- alpha-Al2O3 (space group R-3c), C on Al's site next to La on Al's site, charge -2, spin 1/2, about C1 symmetry, nucleus: La with 10 O at 2.13 to 3.09 Å and 1 C at 2.78 Å, part of the defect, 2.78 Å from the atom with the most spin: r2SCAN on HSE06 geometries (remark: the isotropic part lacks core polarization) isotropic hyperfine constant a$_{iso}$ of ¹³⁹La -6.71 MHz, b(¹³⁹La) (A∥ = a$_{iso}$ + 2b) 1.85 MHz
- amorphous Ga-Zn mixed oxide with a molar Ga-to-Zn ratio of 5:1, O atom (bonded to 3 Ga and 1 Zn; 2.90 Å from the defect) at an O vacancy (charge 0; the missing O was bonded to 3 Ga and 1 Zn; nearest metals Ga at 1.4 Å, Ga at 1.8 Å, Zn at 2.6 Å, Ga at 2.8 Å and Ga at 3.5 Å): r2SCAN (remark: such values missed their lab check; a learned potential made the glass; includes a lasting rearrangement of the glass) ¹⁷O quadrupole coupling C_Q (eQV_zz/h) 2.82 MHz, quadrupolar asymmetry parameter η$_Q$ 0.80
- AlH(CH3) adsorbed on Al/Ir-terminated IrAl(110) precovered with 2.9 CH2CHCH2 per nm², 1.02 nm² cell: rev-vdW-DF2 (remark: a bond is so stretched that an adsorbate may be little more than its pieces) net Bader charge of the adsorbate 1.00 e, ΔΦ$_{ads}$ -0.17 eV, wavenumber of the stiffest harmonic adsorbate mode 3006 cm⁻¹
- reaction RhCl(PF₃)₂* + B* → Rh(PF₃)₂* + BCl* on Rh(211) precovered with 11.2 B per nm², slab area 1.78 × 10⁻¹⁴ cm² per cell: r2SCAN+rVV10//rev-vdW-DF2 (remark: the same calculation in rev-vdW-DF2 missed its lab check on clean surfaces' barriers; the clean surface was searched harder than the layer; the slab's lower magnetic state isn't used; the clean surface's cell may differ in width) transition-state destabilization relative to the clean surface, both energies referenced to the gas (positive = less stable) 0.75 eV
- interstitial H atom near the interface of Al$_2$SiO$_5$ with GaN(0001), 2.5 Å into the amorphous Al2SiO5 from interface 1, the Ga face, (0001), of GaN against Al2SiO5, bonded to 1 O at charge +1, bonded to 1 Al + 1 Si at charge -1: r2SCAN (remark: one site in one model; includes a wider rearrangement of the stack; the same calculation in HSE06 missed its lab check) effective correlation energy U_eff at charge state 0 -3.85 eV
- wurtzite ZnO with scandium substituted on 8.33% of cation sites and a compensating cation-vacancy concentration of 4.17% of cation sites, zero stress, one Zn$_{42}$Sc$_4$O$_{48}$ SQS supercell, coherent switching path through the planar layered-hexagonal structure: HSE06 on r2SCAN+rVV10 geometries (remark: not checked against measurements) polarisation switching barrier 73.2 meV per formula unit
- the reaction Ru(cymene)(chd)* → Ru(chd)* + cymene* on Ru(10-15), chd: 1,3-cyclohexadiene, cymene: p-cymene: r2SCAN+rVV10//rev-vdW-DF2 (remark: the same calculation in rev-vdW-DF2 missed its lab check; an adsorbate's ring lies on the surface, and has nearly left its metal; the barrier may be too low, as DFT didn't follow the whole path) intrinsic activation energy of the surface step, from the adsorbed reactant 0.67 eV
- α-quartz silica, complex formed by Mg on the Si site and Mg on the Si site, charge -1, spin 1/2, about C1 symmetry, nucleus: Mg with 4 O at 1.84 to 2.20 Å, part of the defect, 4.64 Å from the atom with the most spin: HSE06 (remark: the isotropic part lacks core polarization) ²⁵Mg A-tensor eigenvalue closest to zero 0.04 MHz, ²⁵Mg A-tensor eigenvalue ranked second by absolute value 0.04 MHz, largest-magnitude ²⁵Mg A-tensor eigenvalue -0.08 MHz
- isolated Zr adatom at the A step of stepped Cu(111) (square microfacet): r2SCAN+rVV10 (remark: this method missed its lab check on metal adatoms; one such structure, met by chance) adsorption energy of the atom from vacuum, after it has incorporated into or reconstructed the surface -5.553 eV
- Si (silicon), complex formed by a substitutional Pt impurity and a substitutional Bi impurity, spin state with total moment 1 μB for defect charge 0 and 0 μB for defect charge -1, metastable form of the defect at charge -1: HISS (remark: the spin is unsure; from an extrapolated curve; such barriers missed their lab check, and real ones can be far lower) classical electron capture barrier at charge 0 from the configuration coordinate diagram 0.31 eV, classical hole capture barrier at charge -1 from the configuration coordinate diagram 2.48 eV
- reaction MoH2Cp2* → MoH2(cyclo[CCHCHCHCH])(Cp)* + H* on Mo/N-terminated β-Mo2N(001): rev-vdW-DF2 (remark: this method missed its lab check; an adsorbate's ring lies on the surface, and has nearly left its metal; it probably has a faster way to split) intrinsic activation energy of the surface step, from the adsorbed reactant 0.48 eV
- diamond-cubic Ge (space group Fd-3m), Ru on Ge's site, at the measured lattice, charge -1, spin 1/2, about C3v symmetry, nucleus: Ge with 4 Ge at 2.45 Å, 4.08 Å from the atom with the most spin, mean of 3 alike: DD-PBE0 on HSE06 geometries (remark: sensitive to the k-mesh) ∫(ρ↑ − ρ↓) dV over the atom's Voronoi cell 0.031 electrons
- HfN (space group Fm-3m), Pd migration by the vacancy mechanism, on N's site, paired with a vacancy of N: RPBE on r2SCAN geometries (remark: not checked against measurements; activation energies built on it missed their lab check) 3D migration barrier 3.02 eV, E$_{saddle}$,max (solute hops) − E$_{min}$ (solute–vacancy pair) 2.70 eV
- Si2Cl6 adsorbed on Co/Si-terminated CoSi(100) precovered with 13.7 Si per nm², 1.17 nm² cell: rev-vdW-DF2 (remark: this method missed its lab check on clean surfaces; an adsorbed state may be short-lived; it binds differently on the clean surface) change in adsorption energy relative to the clean surface (positive = weaker binding) 1.13 eV
- a-In-Hf-Zn-O (In:Hf:Zn = 3:1:2) containing an H_i defect, 145-atom cell, configuration 6: HSE06 (relaxed in HSE06) + transition-state theory with r2SCAN prefactors (remark: a learned potential made the glass; the activation energy is too high, to judge by measurements on In-Ga-Zn oxides; corrected for the glass's own relaxation) log₁₀(D / cm² s⁻¹) at 100 °C for E$_F$ = E$_{CBM}$, including trapping at q = -1 -23.3, log₁₀(D / cm² s⁻¹) at 200 °C for E$_F$ = E$_{CBM}$, including trapping at q = -1 -18.5, log₁₀(D / cm² s⁻¹) at 300 °C for E$_F$ = E$_{CBM}$, including trapping at q = -1 -15.4, log₁₀(D / cm² s⁻¹) at 400 °C for E$_F$ = E$_{CBM}$, including trapping at q = -1 -13.3
- rhombohedral barium titanate, Cd on the Ti site, Δμ$_i$ = 0 for all elements, relative to the elemental phases: rev-vdW-DF2 with HSE06 band edges (remark: not checked against measurements) ΔH$_f$ (E$_F$ = E$_{VBM}$ + E$_g$/2) 7.31 eV, most stable charge state with the Fermi level at midgap -2 e